First-principles data

hafnium platinum sulfide Hf₄PtS₁₀ in C2/m, no. 12, two-dimensional structure, layer count 2
functional: rVV10
electron affinity (EA): 5.26 eV